DFT results

NbWSe2Te2 (P3m1)
functional: rev-vdW-DF2
volume per atom: 24 A^3/atom

tetragonal Cs₂CuAuCl₂Br₄ (#139), -1% [100] uniaxial strain
functional: TASK
remark: doubtful
conduction-band effective mass: 0.39 mₑ